Computed values

When R8 Ge (10-10) (space group R-3, no. 148) (9.3 Å thick hydrogen-passivated film) is calculated with RPBE (remark: doubtful: it includes the strain energy of another functional's geometry), the surface energy referenced to the bulk and molecular H2 is 0.249 J/m^2. When SnGe3 (11-20) (space group R3m, no. 160) (4.2 Å thick hydrogen-passivated film) is calculated with DFT (PBE), the surface energy referenced to the bulk and molecular H2 is 0.316 J/m^2. When Ge5Si (11-20) (space group P3m1, no. 156) (8.1 Å thick hydrogen-passivated film) is calculated with DFT-LDA (remark: doubtful: it includes the strain energy of another functional's geometry), the surface energy referenced to the bulk and molecular H2 is 0.138 J/m^2. When SiSn (110) (space group F-43m, no. 216) (10.7 Å thick hydrogen-passivated film) is calculated with SevenNet-l3i5 (machine-learned potential), the surface energy referenced to the bulk and molecular H2 is 0.538 J/m^2. We ran PET-OMAD-S (machine-learned potential) on Sn3GeSi2 (010) (space group Imm2, no. 44) (4.3 Å thick hydrogen-passivated film) and found that its surface energy referenced to the bulk and molecular H2 is 0.329 J/m^2. When GeSi5 (010) (space group Imm2, no. 44) (17.4 Å thick hydrogen-passivated film) is calculated with PET-OMat-S (machine-learned potential), the surface energy referenced to the bulk and molecular H2 is 0.092 J/m^2. We ran PBE+D3(BJ) on SnGe (11-20) (space group P6_3mc, no. 186) (8.6 Å thick hydrogen-passivated film) (remark: doubtful: it includes the strain energy of another functional's geometry) and found that its surface energy referenced to the bulk and molecular H2 is 0.562 J/m^2. We ran rSCAN on zinc-blende SiGe (110) (21.8 Å thick hydrogen-passivated film) (remark: doubtful: it includes the strain energy of another functional's geometry) and found that its surface energy referenced to the bulk and molecular H2 is 0.215 J/m^2. We ran DFT (PBE) on GeSi4 (100) (space group C2/m, no. 12) (11.3 Å thick hydrogen-passivated film) and found that its surface energy referenced to the bulk and molecular H2 is 0.263 J/m^2. We ran DFT-LDA on diamond cubic Si (111) (12.6 Å thick hydrogen-passivated film) and found that its surface energy referenced to the bulk and molecular H2 is 0.118 J/m^2. When the (100) surface of GeSi3 (space group P2/m) (19.2 Å film, hydrogen-capped) is calculated with DFT (PBE), the surface energy referenced to the bulk and molecular H2 is 0.191 J/m^2. We ran PW91 on 4H-SiC (10-10) (10.7 Å thick hydrogen-passivated film) (remark: doubtful: it includes the strain energy of another functional's geometry) and found that its surface energy referenced to the bulk and molecular H2 is -0.085 J/m^2.